DFT results

[r2SCAN+rVV10] Li3Y2NpTe6 (space group C2/m): electron DOS mass mde = 0.68 mₑ, conduction band effective density of states Nc at 300 K = 1.4e+19 cm⁻³, separation between the lowest conduction band and the next one of the same spin = 0.31 eV, energy distance to the bottom of the conduction band of opposite spin = 0.17 eV, hole effective mass = 0.73 mₑ, hole density-of-states effective mass = 0.52 mₑ
[r2SCAN+rVV10] C10H4ClMnO4S (space group P-1): electron DOS mass mde = 9.6 mₑ, conduction band effective density of states Nc at 300 K = 7.5e+20 cm⁻³, energy separation to the next conduction band = 0.43 eV, hole effective mass = 6.2 mₑ, hole density-of-states effective mass = 9.0 mₑ, valence band effective density of states Nv at 300 K = 6.8e+20 cm⁻³
[r2SCAN] orthorhombic SrV3O9 (space group C2221): electron DOS mass mde = 3.5 mₑ, conduction band effective density of states Nc at 300 K = 1.6e+20 cm⁻³, separation between the lowest conduction band and the next one of the same spin = 0.00 eV, energy distance to the bottom of the conduction band of opposite spin = 2.53 eV, hole effective mass = 4.5 mₑ, hole density-of-states effective mass = 4.6 mₑ
[r2SCAN+rVV10] monoclinic C5H9N5S (space group P21/c): electron DOS mass mde = 2.6 mₑ, conduction band effective density of states Nc at 300 K = 1.1e+20 cm⁻³, energy separation to the next conduction band = 0.00 eV, hole effective mass = 5.3 mₑ, hole density-of-states effective mass = 8.4 mₑ, valence band effective density of states Nv at 300 K = 6.1e+20 cm⁻³